[r2SCAN+rVV10] YAlSe3 (space group Pm): elastic constant (C11) = 49.6 GPa, elastic constant (C12) = 12.6 GPa, elastic constant (C13) = 15.9 GPa, elastic constant (C22) = 108 GPa, elastic constant (C23) = 16.3 GPa, elastic constant (C33) = 61.1 GPa
[r2SCAN+rVV10] Sr₈As₅S (space group I-4): elastic constant (C11) = 89.0 GPa, elastic constant (C12) = 19.3 GPa, elastic constant (C13) = 18.7 GPa, elastic constant (C33) = 83.7 GPa, elastic constant (C44) = 18.1 GPa, elastic constant (C66) = 20.7 GPa
[r2SCAN] CaLaIn2 (space group I4/mmm): elastic constant (C11) = 82.5 GPa, elastic constant (C12) = 16.0 GPa, elastic constant (C13) = 37.7 GPa, elastic constant (C33) = 73.2 GPa, elastic constant (C44) = 29.1 GPa, elastic constant (C66) = 28.0 GPa
[r2SCAN] Er4Pt9Al24 (space group P-1): elastic constant (C11) = 268 GPa, elastic constant (C12) = 97.3 GPa, elastic constant (C13) = 62.7 GPa, elastic constant (C22) = 267 GPa, elastic constant (C23) = 65.3 GPa, elastic constant (C33) = 249 GPa